| formula | system | method | remark | average transverse effective charge Z*_T of Nd [e] | average transverse effective charge Z*_T of Zr [e] | average transverse effective charge Z*_T of O [e] |
|---|---|---|---|---|---|---|
| polar orthorhombic (Pca21) ZrO2 with Nd on 12.5% of the cation sites and compensating vacancies on 3.12% of the O sites | fully relaxed Zr28Nd4O62 supercell, one special quasi-random structure | r2SCAN+rVV10 | the polar phase is strongly distorted | 4.14 | 5.34 | -2.68 |